Calculated properties

- TaV2Mn3 in P4/mmm: PBEsol (remark: without LO-TO splitting) highest phonon wavenumber at q = 0 (without LO–TO splitting) 374 cm-1
- WMoIrAg in Pmma: PBEsol (remark: without LO-TO splitting) highest phonon wavenumber at q = 0 (without LO–TO splitting) 237 cm-1